{"compound": "C14H13AuCl2N4O2", "space_group": "P-1", "method": "r2SCAN+rVV10", "calculated band gap Eg [eV]": 1.9}